Relaxed structures from a DFT study of Al on Ga's site near the interface of pseudomorphic Al0.25Ga0.75N on GaN(0001)

They can include metastable forms and reference structures, such as a clean host or a free molecule. Learned potentials proposed many of the starting structures, and made any amorphous part.

A periodic cell (Al41Ga279N320), relaxed in HSE06:
640
Lattice="12.7344 11.0283 0 -12.7344 11.0283 0 0 0 25.7721" pbc="T T T"
N -0.001 1.84 0.712
N -4.779 4.594 0.712
N -1.591 4.594 0.712
N 1.589 4.595 0.713
N 4.776 4.594 0.712
N -6.368 7.352 0.668
N -3.185 7.355 0.713
N -0.001 7.352 0.668
N 3.182 7.354 0.712
N 6.366 7.353 0.668
N -11.142 10.108 0.712
N -7.962 10.108 0.712
N -4.775 10.108 0.712
N -1.595 10.108 0.712
N 1.593 10.108 0.712
N 4.772 10.108 0.712
N 7.96 10.108 0.712
N 11.139 10.108 0.712
N -9.552 12.866 0.668
N -6.368 12.869 0.712
N -3.184 12.866 0.668
N -0.001 12.868 0.712
N 3.183 12.866 0.668
N 6.366 12.868 0.713
N 9.55 12.866 0.668
N -4.778 15.622 0.712
N -1.591 15.622 0.712
N 1.589 15.622 0.713
N 4.776 15.622 0.712
N -3.185 18.383 0.712
N -0.001 18.38 0.668
N 3.182 18.383 0.712
Ga -3.185 3.671 1.336
Ga -0.001 3.676 1.349
Ga 3.182 3.671 1.336
Ga -4.781 6.436 1.336
Ga -1.588 6.436 1.336
Ga 1.586 6.436 1.337
Ga 4.779 6.436 1.336
Ga -9.552 9.19 1.349
Ga -6.368 9.185 1.336
Ga -3.184 9.191 1.349
Ga -0.001 9.185 1.336
Ga 3.182 9.19 1.349
Ga 6.366 9.185 1.336
Ga 9.55 9.19 1.349
Ga -1.597 11.95 1.337
Ga 4.769 11.95 1.337
Ga -11.139 11.95 1.336
Ga -7.965 11.95 1.336
Ga -4.772 11.95 1.336
Ga 1.595 11.95 1.336
Ga 7.963 11.95 1.336
Ga 11.137 11.95 1.336
Ga -6.368 14.705 1.349
Ga -3.185 14.699 1.336
Ga -0.001 14.704 1.349
Ga 3.182 14.698 1.336
Ga 6.366 14.704 1.349
Ga -4.781 17.464 1.336
Ga -1.588 17.464 1.336
Ga 1.586 17.464 1.336
Ga 4.779 17.464 1.336
Ga -0.001 20.213 1.336
N -3.185 3.674 3.293
N -0.001 3.676 3.302
N 3.182 3.674 3.293
N -4.778 6.434 3.293
N -1.59 6.435 3.295
N 1.589 6.435 3.295
N 4.775 6.435 3.295
N -9.552 9.19 3.301
N -6.368 9.188 3.294
N -3.184 9.191 3.303
N -0.001 9.188 3.293
N 3.182 9.191 3.301
N 6.365 9.189 3.295
N 9.549 9.19 3.302
N -11.142 11.948 3.293
N -7.962 11.948 3.293
N -4.775 11.948 3.294
N -1.594 11.948 3.295
N 1.592 11.948 3.293
N 4.772 11.948 3.295
N 7.96 11.948 3.294
N 11.14 11.948 3.293
N -6.369 14.705 3.302
N -3.185 14.702 3.293
N -0.001 14.703 3.303
N 3.182 14.701 3.295
N 6.366 14.704 3.302
N -4.778 17.463 3.293
N -1.591 17.462 3.293
N 1.589 17.462 3.293
N 4.776 17.462 3.293
N -0.001 20.216 3.293
Ga -0.001 1.837 3.93
Ga -4.776 4.596 3.93
Ga -1.594 4.596 3.931
Ga 1.591 4.596 3.93
Ga 4.773 4.596 3.931
Ga -6.368 7.352 3.934
Ga -3.185 7.351 3.931
Ga -0.001 7.354 3.936
Ga 3.182 7.353 3.933
Ga 6.366 7.352 3.934
Ga -11.145 10.11 3.93
Ga -7.959 10.11 3.93
Ga -4.777 10.11 3.931
Ga -1.591 10.109 3.933
Ga 1.59 10.11 3.93
Ga 4.774 10.109 3.933
Ga 7.957 10.11 3.931
Ga 11.142 10.11 3.93
Ga -9.552 12.866 3.933
Ga -6.368 12.866 3.93
Ga -3.185 12.866 3.934
Ga 0 12.864 3.933
Ga 3.181 12.865 3.936
Ga 6.366 12.865 3.93
Ga 9.55 12.867 3.934
Ga -4.776 15.624 3.93
Ga -1.594 15.624 3.931
Ga 1.592 15.624 3.931
Ga 4.773 15.624 3.931
Ga -3.185 18.379 3.93
Ga -0.001 18.38 3.934
Ga 3.182 18.379 3.93
N -0.001 1.838 5.887
N -4.776 4.595 5.887
N -1.593 4.597 5.888
N 1.591 4.596 5.887
N 4.773 4.597 5.888
N -6.369 7.352 5.889
N -3.185 7.352 5.888
N -0.001 7.356 5.893
N 3.182 7.356 5.891
N 6.366 7.353 5.889
N -11.144 10.109 5.887
N -7.959 10.109 5.888
N -4.776 10.11 5.888
N -1.589 10.108 5.891
N 1.59 10.11 5.884
N 4.771 10.108 5.891
N 7.957 10.11 5.888
N 11.141 10.109 5.888
N -9.552 12.867 5.889
N -6.368 12.866 5.887
N -3.185 12.866 5.889
N 0.002 12.864 5.891
N 3.18 12.864 5.893
N 6.366 12.866 5.887
N 9.55 12.867 5.889
N -4.776 15.624 5.887
N -1.593 15.623 5.888
N 1.591 15.623 5.888
N 4.773 15.623 5.888
N -3.185 18.38 5.888
N -0.001 18.38 5.889
N 3.183 18.38 5.888
Ga -3.184 3.677 6.524
Ga -0.001 3.676 6.523
Ga 3.182 3.677 6.524
Ga -4.776 6.433 6.524
Ga -1.593 6.435 6.525
Ga 1.591 6.433 6.525
Ga 4.773 6.435 6.524
Ga -9.552 9.19 6.523
Ga -6.368 9.191 6.524
Ga -3.183 9.19 6.524
Ga 0.004 9.194 6.533
Ga 3.177 9.193 6.533
Ga 6.364 9.191 6.524
Ga 9.549 9.19 6.523
Ga -11.144 11.947 6.523
Ga -7.96 11.947 6.524
Ga -4.777 11.947 6.524
Ga -1.593 11.947 6.525
Ga 1.59 11.941 6.533
Ga 4.775 11.947 6.525
Ga 7.957 11.947 6.524
Ga 11.142 11.947 6.524
Ga -6.369 14.705 6.523
Ga -3.185 14.705 6.524
Ga 0 14.703 6.524
Ga 3.181 14.703 6.525
Ga 6.366 14.704 6.523
Ga -4.776 17.461 6.524
Ga -1.593 17.46 6.524
Ga 1.591 17.461 6.524
Ga 4.774 17.46 6.524
Ga -0.001 20.219 6.524
N -3.183 3.679 8.48
N -0.001 3.677 8.482
N 3.182 3.677 8.479
N -4.775 6.434 8.479
N -1.588 6.439 8.48
N 1.591 6.433 8.479
N 4.769 6.439 8.48
N -9.551 9.19 8.482
N -6.366 9.19 8.48
N -3.177 9.192 8.482
N 0.039 9.214 8.496
N 3.143 9.213 8.498
N 6.358 9.192 8.48
N 9.547 9.19 8.482
N -11.144 11.947 8.479
N -7.96 11.947 8.479
N -4.777 11.948 8.479
N -1.593 11.947 8.479
N 1.59 11.901 8.496
N 4.774 11.947 8.479
N 7.958 11.948 8.479
N 11.141 11.947 8.479
N -6.37 14.707 8.482
N -3.185 14.705 8.479
N 0.002 14.697 8.482
N 3.18 14.697 8.48
N 6.366 14.704 8.482
N -4.778 17.462 8.479
N -1.593 17.459 8.48
N 1.591 17.46 8.479
N 4.774 17.459 8.48
N -0.002 20.218 8.479
Ga -0.001 1.837 9.116
Ga -4.775 4.596 9.116
Ga -1.592 4.599 9.116
Ga 1.592 4.597 9.116
Ga 4.771 4.599 9.116
Ga -6.368 7.351 9.114
Ga -3.183 7.352 9.117
Ga 0.005 7.362 9.113
Ga 3.177 7.361 9.116
Ga 6.364 7.354 9.114
Ga -11.145 10.11 9.116
Ga -7.958 10.11 9.116
Ga -4.774 10.11 9.116
Ga -1.581 10.11 9.116
Al 1.59 10.11 9.112
Ga 4.764 10.11 9.116
Ga 7.953 10.11 9.116
Ga 11.141 10.11 9.116
Ga -9.552 12.867 9.114
Ga -6.369 12.866 9.116
Ga -3.184 12.866 9.114
Ga 0.004 12.855 9.116
Ga 3.177 12.857 9.113
Ga 6.365 12.865 9.116
Ga 9.55 12.867 9.114
Ga -4.776 15.625 9.116
Ga -1.593 15.621 9.116
Ga 1.592 15.622 9.117
Ga 4.772 15.621 9.116
Ga -3.185 18.378 9.116
Ga -0.001 18.38 9.114
Ga 3.182 18.378 9.116
N 1.588 10.111 11.02
N -0.001 1.835 11.073
N -4.774 4.597 11.073
N -1.595 4.597 11.073
N 1.593 4.596 11.073
N 4.771 4.597 11.073
N -3.185 7.35 11.073
N -6.368 7.352 11.068
N -0.001 7.353 11.067
N 3.182 7.35 11.072
N 6.366 7.353 11.068
N -11.146 10.111 11.073
N -7.957 10.111 11.073
N -4.778 10.111 11.073
N -1.59 10.111 11.073
N 4.776 10.111 11.072
N 7.955 10.111 11.073
N 11.143 10.111 11.073
N -9.552 12.866 11.068
N -6.369 12.864 11.073
N -3.185 12.867 11.068
N -0.001 12.863 11.073
N 3.182 12.866 11.067
N 6.367 12.864 11.073
N 9.55 12.867 11.068
N -4.774 15.625 11.073
N -1.595 15.624 11.073
N 1.593 15.625 11.073
N 4.772 15.624 11.073
N -3.185 18.378 11.073
N -0.001 18.38 11.068
N 3.182 18.378 11.073
Ga -3.184 3.674 11.711
Ga -0.001 3.676 11.7
Ga 3.182 3.674 11.711
Ga -4.778 6.435 11.711
Ga -1.59 6.436 11.71
Ga 1.589 6.434 11.71
Ga 4.775 6.436 11.71
Ga -9.552 9.19 11.7
Ga -6.368 9.188 11.711
Ga -3.184 9.191 11.699
Ga 0.006 9.192 11.7
Ga 3.175 9.194 11.688
Ga 6.365 9.188 11.71
Ga 9.549 9.19 11.699
Ga -11.142 11.948 11.711
Ga -7.962 11.948 11.711
Ga -4.775 11.949 11.711
Ga -1.595 11.949 11.71
Ga 1.593 11.941 11.7
Ga 4.773 11.949 11.71
Ga 7.96 11.949 11.711
Ga 11.139 11.948 11.711
Ga -6.369 14.705 11.7
Ga -3.185 14.702 11.711
Ga -0.001 14.703 11.699
Ga 3.182 14.701 11.71
Ga 6.366 14.705 11.7
Ga -4.779 17.463 11.711
Ga -1.591 17.462 11.711
Ga 1.589 17.462 11.711
Ga 4.776 17.462 11.711
Ga -0.001 20.216 11.711
N -0.001 3.676 13.648
N -9.552 9.19 13.648
N -3.184 9.19 13.647
N 3.179 9.192 13.639
N 9.549 9.19 13.648
N -6.369 14.705 13.648
N -0.001 14.704 13.647
N 6.366 14.705 13.648
N -3.185 3.642 13.672
N 3.182 3.641 13.672
N -4.807 6.451 13.672
N -1.563 6.451 13.671
N 1.561 6.45 13.67
N 4.804 6.451 13.671
N -6.368 9.156 13.672
N 0.002 9.157 13.663
N 6.366 9.156 13.671
N -11.114 11.965 13.672
N -7.99 11.965 13.672
N -4.747 11.965 13.672
N -1.623 11.965 13.671
N 1.621 11.961 13.663
N 4.745 11.965 13.671
N 7.988 11.965 13.672
N 11.111 11.965 13.672
N -3.185 14.67 13.672
N 3.182 14.669 13.671
N -4.807 17.479 13.672
N -1.563 17.479 13.672
N 1.561 17.479 13.672
N 4.804 17.479 13.672
N -0.001 20.184 13.672
Ga -0.001 1.84 14.288
Ga -4.778 4.594 14.288
Ga -1.591 4.595 14.288
Ga 1.589 4.594 14.288
Ga 4.775 4.595 14.288
Al -6.368 7.352 14.274
Ga -3.185 7.354 14.288
Al -0.001 7.354 14.27
Ga 3.182 7.356 14.284
Al 6.366 7.353 14.274
Ga -11.142 10.108 14.288
Ga -7.962 10.108 14.288
Ga -4.775 10.109 14.288
Ga -1.593 10.108 14.284
Ga 1.592 10.108 14.287
Ga 4.771 10.108 14.284
Ga 7.959 10.109 14.288
Ga 11.14 10.108 14.288
Al -9.552 12.866 14.274
Ga -6.369 12.868 14.288
Al -3.185 12.866 14.274
Ga 0 12.867 14.284
Al 3.181 12.865 14.27
Ga 6.366 12.868 14.288
Al 9.55 12.867 14.274
Ga -4.778 15.623 14.288
Ga -1.591 15.622 14.288
Ga 1.589 15.622 14.288
Ga 4.776 15.622 14.288
Ga -3.185 18.382 14.288
Al -0.001 18.381 14.274
Ga 3.182 18.382 14.288
N -0.001 1.873 16.245
N -4.807 4.578 16.245
N -1.563 4.578 16.245
N 1.56 4.578 16.244
N 4.804 4.578 16.245
N -6.368 7.352 16.17
N -3.185 7.387 16.244
N -0.001 7.353 16.167
N 3.182 7.388 16.242
N 6.366 7.352 16.169
N -11.114 10.092 16.245
N -7.99 10.092 16.245
N -4.746 10.092 16.245
N -1.623 10.091 16.242
N 1.621 10.092 16.243
N 4.743 10.091 16.242
N 7.988 10.092 16.245
N 11.111 10.092 16.245
N -9.552 12.866 16.17
N -6.368 12.901 16.245
N -3.185 12.866 16.169
N -0.001 12.901 16.242
N 3.182 12.866 16.167
N 6.366 12.901 16.244
N 9.55 12.866 16.17
N -4.807 15.606 16.245
N -1.563 15.606 16.245
N 1.56 15.606 16.244
N 4.804 15.606 16.245
N -3.185 18.415 16.245
N -0.001 18.381 16.17
N 3.182 18.416 16.245
Ga -3.185 3.668 16.848
Al -0.001 3.676 16.844
Ga 3.182 3.668 16.848
Ga -4.784 6.438 16.848
Ga -1.585 6.438 16.847
Ga 1.583 6.438 16.846
Ga 4.781 6.438 16.847
Al -9.552 9.19 16.844
Ga -6.368 9.182 16.848
Al -3.184 9.191 16.843
Ga -0.001 9.182 16.847
Al 3.182 9.19 16.843
Ga 6.365 9.182 16.847
Al 9.549 9.19 16.844
Ga -11.137 11.952 16.848
Ga -7.967 11.952 16.848
Ga -4.769 11.952 16.848
Ga -1.6 11.951 16.846
Ga 1.598 11.951 16.847
Ga 4.766 11.951 16.846
Ga 7.965 11.952 16.848
Ga 11.134 11.952 16.848
Al -6.369 14.705 16.844
Ga -3.185 14.696 16.848
Al -0.001 14.704 16.843
Ga 3.182 14.695 16.847
Al 6.366 14.704 16.844
Ga -4.784 17.466 16.848
Ga -1.586 17.466 16.848
Ga 1.583 17.466 16.848
Ga 4.781 17.465 16.848
Ga -0.001 20.21 16.848
N -0.001 3.676 18.737
N -9.552 9.19 18.737
N -3.185 9.191 18.736
N 3.182 9.191 18.736
N 9.55 9.19 18.737
N -6.368 14.705 18.737
N -0.001 14.704 18.736
N 6.366 14.704 18.737
N -3.185 3.639 18.805
N 3.182 3.639 18.805
N -4.809 6.452 18.805
N -1.56 6.452 18.805
N 1.558 6.452 18.804
N 4.806 6.452 18.805
N -6.368 9.153 18.805
N -0.001 9.153 18.805
N 6.366 9.153 18.805
N -11.111 11.966 18.806
N -7.993 11.966 18.806
N -4.744 11.966 18.805
N -1.625 11.966 18.804
N 1.623 11.966 18.805
N 4.742 11.966 18.804
N 7.99 11.966 18.805
N 11.109 11.966 18.806
N -3.185 14.667 18.805
N 3.182 14.667 18.805
N -4.809 17.48 18.805
N -1.561 17.48 18.805
N 1.558 17.48 18.805
N 4.807 17.48 18.805
N -0.001 20.181 18.806
Ga -0.001 1.846 19.41
Ga -4.783 4.591 19.41
Ga -1.586 4.592 19.409
Ga 1.584 4.592 19.409
Ga 4.781 4.592 19.409
Al -6.368 7.352 19.409
Ga -3.185 7.36 19.409
Al -0.001 7.352 19.408
Ga 3.182 7.36 19.409
Al 6.366 7.353 19.408
Ga -11.137 10.106 19.41
Ga -7.967 10.105 19.41
Ga -4.77 10.105 19.409
Ga -1.6 10.106 19.409
Ga 1.597 10.106 19.409
Ga 4.767 10.106 19.409
Ga 7.964 10.106 19.409
Ga 11.135 10.106 19.41
Al -9.552 12.867 19.409
Ga -6.368 12.874 19.41
Al -3.185 12.866 19.408
Ga -0.001 12.874 19.409
Al 3.182 12.866 19.408
Ga 6.366 12.874 19.409
Al 9.549 12.866 19.409
Ga -4.783 15.62 19.41
Ga -1.586 15.619 19.409
Ga 1.584 15.619 19.409
Ga 4.781 15.619 19.409
Ga -3.185 18.388 19.41
Al -0.001 18.38 19.409
Ga 3.182 18.388 19.41
N -6.368 7.352 21.299
N -0.001 7.352 21.298
N 6.366 7.352 21.298
N -9.552 12.867 21.299
N -3.185 12.866 21.298
N 3.182 12.866 21.298
N 9.55 12.866 21.299
N -0.001 18.38 21.299
N -0.001 1.875 21.368
N -4.809 4.577 21.368
N -1.561 4.577 21.368
N 1.558 4.577 21.367
N 4.806 4.577 21.368
N -3.185 7.39 21.367
N 3.182 7.39 21.367
N -11.112 10.091 21.368
N -7.992 10.091 21.368
N -4.744 10.091 21.368
N -1.625 10.091 21.367
N 1.623 10.091 21.367
N 4.742 10.091 21.367
N 7.99 10.091 21.368
N 11.109 10.091 21.368
N -6.368 12.904 21.368
N -0.001 12.904 21.367
N 6.366 12.904 21.367
N -4.809 15.605 21.368
N -1.561 15.605 21.368
N 1.558 15.605 21.368
N 4.806 15.605 21.368
N -3.185 18.418 21.368
N 3.182 18.418 21.368
Ga -3.185 3.668 21.971
Al -0.001 3.676 21.972
Ga 3.182 3.668 21.971
Ga -4.784 6.438 21.971
Ga -1.586 6.438 21.971
Ga 1.583 6.438 21.971
Ga 4.782 6.438 21.971
Al -9.552 9.19 21.973
Ga -6.368 9.182 21.971
Al -3.185 9.19 21.972
Ga -0.001 9.182 21.971
Al 3.182 9.19 21.972
Ga 6.366 9.182 21.971
Al 9.55 9.19 21.972
Ga -11.136 11.952 21.971
Ga -7.968 11.952 21.971
Ga -4.769 11.952 21.971
Ga -1.6 11.952 21.971
Ga 1.598 11.952 21.971
Ga 4.767 11.952 21.971
Ga 7.965 11.952 21.971
Ga 11.134 11.952 21.971
Al -6.368 14.705 21.972
Ga -3.185 14.696 21.971
Al -0.001 14.704 21.972
Ga 3.182 14.696 21.971
Al 6.366 14.704 21.972
Ga -4.784 17.466 21.971
Ga -1.586 17.466 21.971
Ga 1.583 17.466 21.971
Ga 4.782 17.466 21.971
Ga -0.001 20.21 21.971
N -3.185 3.637 23.928
N 3.182 3.637 23.928
N -0.001 3.676 23.866
N -4.811 6.453 23.928
N -1.559 6.453 23.928
N 1.556 6.453 23.928
N 4.808 6.453 23.928
N -9.552 9.19 23.866
N -6.368 9.151 23.928
N -3.185 9.19 23.866
N -0.001 9.151 23.928
N 3.182 9.19 23.866
N 6.366 9.151 23.928
N 9.55 9.19 23.866
N -11.11 11.967 23.928
N -7.994 11.967 23.928
N -4.742 11.967 23.929
N -1.627 11.967 23.928
N 1.625 11.967 23.928
N 4.74 11.967 23.928
N 7.992 11.967 23.928
N 11.107 11.967 23.928
N -6.368 14.705 23.866
N -3.185 14.665 23.929
N -0.001 14.704 23.866
N 3.182 14.665 23.928
N 6.366 14.704 23.866
N -4.811 17.481 23.928
N -1.559 17.481 23.928
N 1.556 17.481 23.929
N 4.808 17.481 23.928
N -0.001 20.179 23.928
Ga -0.001 1.843 24.531
Ga -4.781 4.593 24.531
Ga -1.589 4.593 24.531
Ga 1.586 4.593 24.531
Ga 4.778 4.593 24.531
Al -6.368 7.352 24.54
Ga -3.185 7.357 24.531
Al -0.001 7.352 24.54
Ga 3.182 7.357 24.531
Al 6.366 7.352 24.54
Ga -11.139 10.107 24.531
Ga -7.965 10.107 24.531
Ga -4.772 10.107 24.531
Ga -1.597 10.107 24.531
Ga 1.595 10.107 24.53
Ga 4.77 10.107 24.531
Ga 7.962 10.107 24.531
Ga 11.137 10.107 24.531
Al -9.552 12.867 24.54
Ga -6.368 12.872 24.531
Al -3.185 12.866 24.54
Ga -0.001 12.871 24.531
Al 3.182 12.866 24.54
Ga 6.366 12.871 24.531
Al 9.55 12.866 24.54
Ga -4.781 15.621 24.531
Ga -1.589 15.621 24.531
Ga 1.586 15.621 24.531
Ga 4.778 15.621 24.531
Ga -3.185 18.386 24.531
Al -0.001 18.38 24.54
Ga 3.182 18.386 24.531
